First-principles data

a-SiO2 with 4.1 surface OH sites per nm², etch step (*O)SiF3 + NH3(g) → *OH + SiF3(NH2)(g) (NH3 breaking the last Si-O back bond; once the site has reacted with 2 HF), scission of the 1.60 Å bond at the Si with starting bonds Si-F 1.56, 1.57, 1.57 Å and Si-O 1.60 Å, in-plane cell area 1.45 nm² by transition-state theory on HSE06-D3(BJ)//r2SCAN+rVV10 with a ωB97M-V cluster correction (remark: r2SCAN+rVV10 missed its lab check on barriers; a higher saddle may lie on the way; one patch of a glass that a learned potential made; one site of one small amorphous model; the surface is metastable, as it has a lower form) → log10 of the forward rate per vacant site (s⁻¹) from the gas at a reactant partial pressure of 1 Torr and 250 °C -7.1, log10 of the forward rate per vacant site (s⁻¹) from the gas at a reactant partial pressure of 1 Torr and 600 °C -3.5, log10 k (k in s⁻¹, reaction from the adsorbed state, 25 °C) -15.6, log10 k (k in s⁻¹, reaction from the adsorbed state, 250 °C) -3.3, log10 k (k in s⁻¹, reaction from the adsorbed state, 600 °C) 3.3
H-covered Si(100)-(2×1) at 1 ML (one H per dimer atom), reaction Si-H* + MoCl5 → Si-MoCl4* + HCl (ligand exchange on a hydrogen-ended surface), surface cell area 1.18 nm² by transition-state theory on rev-vdW-DF2//r2SCAN+rVV10 (remark: not checked against measurements) → log10 of the rate in s⁻¹ per unoccupied site for gas-phase reactant at 1 Torr crossing the barrier at 100 °C -0.3, log10 of the rate in s⁻¹ per unoccupied site for gas-phase reactant at 1 Torr crossing the barrier at 200 °C -0.2, log10 of the rate in s⁻¹ per unoccupied site for gas-phase reactant at 1 Torr crossing the barrier at 300 °C -0.1, log10 of the rate in s⁻¹ per unoccupied site for gas-phase reactant at 1 Torr crossing the barrier at 400 °C 0.0, log10 of the surface reaction rate constant in s⁻¹, starting from the adsorbed state, at 100 °C 3.6, log10 of the surface reaction rate constant in s⁻¹, starting from the adsorbed state, at 200 °C 5.5